Simulation summary

the gas-phase silylation MoBr4 + SiH4 → Mo(SiH3)Br3 + HBr | ωB97M-V//ωB97X-D3(BJ) | κ_Eckart (highest TS, 100 °C) 1.2 | κ_Eckart (highest TS, 200 °C) 1.1 | κ_Eckart (highest TS, 300 °C) 1.1 | κ_Eckart (highest TS, 400 °C) 1.1
the gas-phase abstraction SiH2Cl2 + CF3 → SiHCl2 + CHF3 | ωB97M-V//ωB97X-D3(BJ) | κ_Eckart (highest TS, 100 °C) 2.2 | κ_Eckart (highest TS, 200 °C) 1.6 | κ_Eckart (highest TS, 300 °C) 1.4 | κ_Eckart (highest TS, 400 °C) 1.3
protolysis reaction Al(CH₃)₃(g) + HN(CH₃)₂(g) → Al(N(CH₃)₂)(CH₃)₂(g) + CH₄(g) | ωB97M-V//ωB97X-D3(BJ) | κ_Eckart (highest TS, 100 °C) 2.8 | κ_Eckart (highest TS, 200 °C) 2 | κ_Eckart (highest TS, 300 °C) 1.6 | κ_Eckart (highest TS, 400 °C) 1.4
addition reaction RuOF₄ + H₂ → RuH(OH)F₄ in the gas phase | ωB97M-V//ωB97X-D3(BJ) (remark: spin-contaminated) | ratio of the Eckart tunneling-corrected to the uncorrected rate constant at 100 °C (highest TS, singlet pathway) 17 | ratio of the Eckart tunneling-corrected to the uncorrected rate constant at 200 °C (highest TS, singlet pathway) 4 | ratio of the Eckart tunneling-corrected to the uncorrected rate constant at 300 °C (highest TS, singlet pathway) 2.4 | ratio of the Eckart tunneling-corrected to the uncorrected rate constant at 400 °C (highest TS, singlet pathway) 1.8
insertion channel of the gas-phase SiCl₂ + MoOCl₃ reaction leading to MoO(SiCl₃)Cl₂ | ωB97M-V//ωB97X-D3(BJ) | κ_Eckart (highest TS, 100 °C) 1 | κ_Eckart (highest TS, 200 °C) 1 | κ_Eckart (highest TS, 300 °C) 1 | κ_Eckart (highest TS, 400 °C) 1
vapor-phase conversion of NbCl₅ and Si₂H₆ into NbHCl₄ and SiH₃SiH₂Cl by exchange of ligands | ωB97M-V//ωB97X-D3(BJ) | κ_Eckart (highest TS, 100 °C) 1 | κ_Eckart (highest TS, 200 °C) 1 | κ_Eckart (highest TS, 300 °C) 1 | κ_Eckart (highest TS, 400 °C) 1
gas-phase reaction Si(OCH3)3(CH2CH2CH3) + Si(OH)(OSiH3)3 → Si(OCH3)2(CH2CH2CH3)(OSi(OSiH3)3) + CH3OH, second reactant: a molecular model of a lone silanol; surface modeled: silica | ωB97M-V//ωB97X-D3(BJ) | κ_Eckart (highest TS, 100 °C) 1.7 | κ_Eckart (highest TS, 200 °C) 1.4 | κ_Eckart (highest TS, 300 °C) 1.2 | κ_Eckart (highest TS, 400 °C) 1.2
vapor-phase conversion of MoO₂F₂ and AlH₃ into MoH(O)₂F and AlH₂F by exchange of ligands | ωB97M-V//ωB97X-D3(BJ) | κ_Eckart (highest TS, 100 °C) 1 | κ_Eckart (highest TS, 200 °C) 1 | κ_Eckart (highest TS, 300 °C) 1 | κ_Eckart (highest TS, 400 °C) 1
oxidative addition reaction Rh(CH₂CHCH₂)(CO)₂ + NH₃ → RhH(CH₂CHCH₂)(NH₂)(CO)₂ in the gas phase | ωB97M-V//ωB97X-D3(BJ) | κ_Eckart (highest TS, 100 °C) 2.1 | κ_Eckart (highest TS, 200 °C) 1.6 | κ_Eckart (highest TS, 300 °C) 1.4 | κ_Eckart (highest TS, 400 °C) 1.2
vapor-phase conversion of HfCl₄ and SiH₂Cl₂ into HfHCl₃ and SiHCl₃ by exchange of ligands | ωB97M-V//ωB97X-D3(BJ) | κ_Eckart (highest TS, 100 °C) 1 | κ_Eckart (highest TS, 200 °C) 1 | κ_Eckart (highest TS, 300 °C) 1 | κ_Eckart (highest TS, 400 °C) 1
gas-phase ligand exchange Mo(CH2CHCH2)Cp(CO)2 + Al(CH3)3 → Mo(CH2CHCH2)(CH3)(CO)2 + Al(CH3)2Cp | ωB97M-V//ωB97X-D3(BJ) | κ_Eckart (highest TS, 100 °C) 1 | κ_Eckart (highest TS, 200 °C) 1 | κ_Eckart (highest TS, 300 °C) 1 | κ_Eckart (highest TS, 400 °C) 1
reaction of Al(CH₃)₂Cl with SiHCl₃ to form Al(SiCl₃)(CH₃)₂ and HCl in the gas phase | ωB97M-V//ωB97X-D3(BJ) | κ_Eckart (highest TS, 100 °C) 1.1 | κ_Eckart (highest TS, 200 °C) 1.1 | κ_Eckart (highest TS, 300 °C) 1 | κ_Eckart (highest TS, 400 °C) 1
gas-phase protolysis NiCp2 + N2H4 → Ni(NH2NH)Cp + CpH | ωB97M-V//ωB97X-D3(BJ) | κ_Eckart at 100 °C for the highest TS on the triplet path 1.1 | κ_Eckart at 200 °C for the highest TS on the triplet path 1.1 | κ_Eckart at 300 °C for the highest TS on the triplet path 1 | κ_Eckart at 400 °C for the highest TS on the triplet path 1
vapor-phase conversion of Al(CH₃)₂Cl and Si₂H₆ into AlH(CH₃)Cl and CH₃SiH₂SiH₃ by exchange of ligands | ωB97M-V//ωB97X-D3(BJ) | κ_Eckart (highest TS, 100 °C) 1.1 | κ_Eckart (highest TS, 200 °C) 1.1 | κ_Eckart (highest TS, 300 °C) 1 | κ_Eckart (highest TS, 400 °C) 1
protolysis reaction NbF₅(g) + HN(CH₃)₂(g) → Nb(N(CH₃)₂)F₄(g) + HF(g) | ωB97M-V//ωB97X-D3(BJ) | κ_Eckart (highest TS, 100 °C) 1 | κ_Eckart (highest TS, 200 °C) 1 | κ_Eckart (highest TS, 300 °C) 1 | κ_Eckart (highest TS, 400 °C) 1
gas-phase abstraction Ru(EtCp)(dmpd) + H → Ru(CH3C(CH2)CHC(CH2)CH2)(EtCp) + H2, dmpd: 2,4-dimethylpentadienyl | ωB97M-V//ωB97X-D3(BJ) | κ_Eckart (highest TS, 100 °C) 4.6 | κ_Eckart (highest TS, 200 °C) 2.5 | κ_Eckart (highest TS, 300 °C) 1.9 | κ_Eckart (highest TS, 400 °C) 1.6
vapor-phase conversion of Ga(CH₃)₃ and TiCl₄ into Ga(CH₃)₂Cl and Ti(CH₃)Cl₃ by exchange of ligands | ωB97M-V//ωB97X-D3(BJ) | κ_Eckart (highest TS, 100 °C) 1 | κ_Eckart (highest TS, 200 °C) 1 | κ_Eckart (highest TS, 300 °C) 1 | κ_Eckart (highest TS, 400 °C) 1
the gas-phase ligand exchange RhCl(CO)2 + SiH2I2 → RhI(CO)2 + SiH2ClI | ωB97M-V//ωB97X-D3(BJ) | κ_Eckart (highest TS, 100 °C) 1 | κ_Eckart (highest TS, 200 °C) 1 | κ_Eckart (highest TS, 300 °C) 1 | κ_Eckart (highest TS, 400 °C) 1
gas-phase protolysis MoH2Cp2 + HI → MoH2CpI + CpH | ωB97M-V//ωB97X-D3(BJ) | κ_Eckart (highest TS, 100 °C) 1 | κ_Eckart (highest TS, 200 °C) 1 | κ_Eckart (highest TS, 300 °C) 1 | κ_Eckart (highest TS, 400 °C) 1
addition reaction MoO₂F₂ + SiH₂Cl₂ → MoO(SiH₂ClO)ClF₂ in the gas phase | ωB97M-V//ωB97X-D3(BJ) | κ_Eckart (highest TS, 100 °C) 1 | κ_Eckart (highest TS, 200 °C) 1 | κ_Eckart (highest TS, 300 °C) 1 | κ_Eckart (highest TS, 400 °C) 1
gas-phase abstraction Ru(CH3)Cp(CO)2 + H → Ru(CH2)Cp(CO)2 + H2 | ωB97M-V//ωB97X-D3(BJ) | κ_Eckart (highest TS, 100 °C) 3.6 | κ_Eckart (highest TS, 200 °C) 2.2 | κ_Eckart (highest TS, 300 °C) 1.7 | κ_Eckart (highest TS, 400 °C) 1.5
addition reaction MoO₂Br₂ + NH₃ → MoO(NH₂)(OH)Br₂ in the gas phase | ωB97M-V//ωB97X-D3(BJ) | κ_Eckart (highest TS, 100 °C) 2.9 | κ_Eckart (highest TS, 200 °C) 1.8 | κ_Eckart (highest TS, 300 °C) 1.5 | κ_Eckart (highest TS, 400 °C) 1.3
gas-phase oxygen atom transfer reaction MoOCl₄ + CO → MoCl₄ + CO₂ | ωB97M-V//ωB97X-D3(BJ) | ratio of the Eckart tunneling-corrected to the uncorrected rate constant at 100 °C (highest TS, singlet pathway) 1.3 | ratio of the Eckart tunneling-corrected to the uncorrected rate constant at 200 °C (highest TS, singlet pathway) 1.1 | ratio of the Eckart tunneling-corrected to the uncorrected rate constant at 300 °C (highest TS, singlet pathway) 1.1 | ratio of the Eckart tunneling-corrected to the uncorrected rate constant at 400 °C (highest TS, singlet pathway) 1.1
the gas-phase abstraction Al(CH3CH(CH3)O)(CH3)2 + OH → Al(CH3CH(CH2)O)(CH3)2 + H2O | ωB97M-V//ωB97X-D3(BJ) | κ_Eckart (highest TS, 100 °C) 1 | κ_Eckart (highest TS, 200 °C) 1 | κ_Eckart (highest TS, 300 °C) 1 | κ_Eckart (highest TS, 400 °C) 1